With HSE06, we obtain for a sheet of GeSbTe3 (space group R3m) (1 layer) (remark: doubtful: it includes the strain energy of another functional's geometry) a formation enthalpy of 0.0 eV per atom.

With PET-OMat-S (machine-learned potential), we obtain for orthorhombic Ca₆AuZn₅ (space group Cmmm) a formation enthalpy of -0.3 eV per atom.